Simulation summary

InMe3 adsorbed on amorphous SiO2 with 4.1 F per nm², coverage 0.69 per nm², intact / r²SCAN+rVV10 (remark: one small patch, and a learned potential made the glass; the surface is metastable, as it has a lower form) / Bader charge on the adsorbate (net, positive for electron loss): 0.03 e / shift in the local vacuum level above the surface upon adsorption: 0.05 eV
amorphous InGaZnO4 quenched at 270 K/ps, O atom (bonded to 1 In and 2 Ga at 1.87 to 2.13 Å), no defects, quench #3 / r2SCAN (remark: such values missed their lab check; a learned potential made the glass) / C_Q (e²qQ/h) of ¹⁷O: 3.87 MHz / asymmetry parameter of the nuclear quadrupole interaction: 0.33
freestanding (010)-oriented monoclinic HfO2 (P21/c) thin film with a thickness of 6 cation layers, 1 O replaced by NH on each surface per 26 Å² cell / one-shot HSE06 on r²SCAN+rVV10 orbitals and geometries (remark: this method missed its lab check; sensitive to the arrangement of H; the k-mesh can miss a band edge) / ionisation energy from the bulk band edge (mean of both faces): 7.83 eV
clean Ru(0001) surface, reaction RuCp2 → C10H9Ru* + H* (by C-H scission; RuCp2 = bis(cyclopentadienyl)ruthenium) at a full inhibitor layer of butanal (bound by butanal → C4H7O* + ½ H2; 3.8 per nm²), A = 1.57 nm² per cell / r²SCAN+rVV10 (remark: the inhibitors move aside, over an unknown barrier) / reacting C-H distance at the transition state: 1.66 Å / reacting H-Ru distance at the transition state: 1.73 Å / reacting C-Ru distance at the transition state: 2.16 Å